r2SCAN gives LaRhS<sub>3</sub> [#62] a total magnetic moment per atom of 0.00 Bohr magnetons per atom.
PBEsol predicts that Ba<sub>2</sub>Sr<sub>6</sub>Ni [#225] has a total magnetic moment per atom of 0.00 Bohr magnetons per atom.
r2SCAN+rVV10 gives RhSnS [P21/c] a total magnetic moment per atom of 0.00 Bohr magnetons per atom.
r2SCANh predicts that Mg<sub>16</sub>In<sub>8</sub>AsP<sub>7</sub>N<sub>32</sub> [#8] has a total magnetic moment per atom of 0.00 Bohr magnetons per atom.
r2SCAN+rVV10 predicts that rubidium carbonate [#14] has a total magnetic moment per atom of 0.00 Bohr magnetons per atom.
r2SCAN gives Co<sub>3</sub>Ru [#187] a total magnetic moment per atom of 0.00 Bohr magnetons per atom.
r2SCAN predicts that Th<sub>2</sub>Ru<sub>12</sub>As<sub>7</sub> [#174] has a total magnetic moment per atom of 0.00 Bohr magnetons per atom.
HSE06+D3 gives Sb(SO4)F3 [P212121] a total magnetic moment per atom of 0.00 Bohr magnetons per atom.
r2SCAN+rVV10 gives BeAl2SiN4 [I-42m] a total magnetic moment per atom of 0.00 Bohr magnetons per atom.
r2SCAN gives ε-Mg<sub>23</sub>Al<sub>30</sub> a total magnetic moment per atom of 0.00 Bohr magnetons per atom.
r2SCAN+rVV10 predicts that La3SbSe2 [Immm] has a total magnetic moment per atom of 0.00 Bohr magnetons per atom.
r2SCAN gives ZnGa<sub>2</sub>SiAs<sub>4</sub> [#121] a total magnetic moment per atom of 0.00 Bohr magnetons per atom.
r2SCAN gives Ca3NCl3 [I4132] a total magnetic moment per atom of 0.00 Bohr magnetons per atom.
r2SCAN+rVV10 predicts that GaBi<sub>2</sub>Te [#123] has a total magnetic moment per atom of 0.00 Bohr magnetons per atom.
r2SCAN predicts that L10 CuAu [P4/mmm] has a total magnetic moment per atom of 0.00 Bohr magnetons per atom.
r2SCANh gives BiGa<sub>26</sub>N<sub>27</sub> [#225] a total magnetic moment per atom of 0.00 Bohr magnetons per atom.